Calculated properties

According to ωB97M-V//r2SCAN+rVV10, the reaction Ru(dmbd)(CO)3 → Ru(dmbd)(CO)2* + CO (Ru(dmbd)(CO)3 = tricarbonyl(2,3-dimethylbutadiene)ruthenium) at a full inhibitor layer of (dimethylamino)trimethylsilane (bound by SiMe3(NMe2) + H* → SiC3H9* + C2H7N; 0.7 per nm²) on methylated amorphous SiO2 with 2.8 Si-CH3/nm² and 1.4 OH/nm² (model of SiOCH) (in-plane cell area 1.45 nm²) (remark: not checked against measurements; a product has no bond to the surface, and might desorb; one patch of a glass that a learned potential made; the slab may have a lower form) has a reaction energy with the products still adsorbed, referenced to the separated reactants of 0.71 eV and a reaction energy between isolated reactants and isolated products of 0.89 eV.
At the r2SCAN+rVV10 level, 3-atom Pd cluster on the TiN(111) surface terminated with a monolayer of NH substituting for the next N layer (most stable cluster geometry obtained, surface reaction not included) (remark: this method missed its lab check; this method wrongly makes the bulk metal magnetic; an idealized termination) shows a ΔE per atom relative to bulk metal of 2.30 eV.